First-principles data

CrNi27Si26 in Pm-3m was studied in PBEsol, where its density equals 6.60 g/cm³, its energy above competing phases equals 202 meV/atom and its states at Fermi level equals 0.30 per eV per atom.
YCu2P2 in P-3m1 was studied in r2SCAN, where its density equals 5.49 g/cm³, its energy above competing phases equals -7 meV/atom, its cohesive energy equals 4.57 eV/atom and its states at Fermi level equals 0.46 per eV per atom.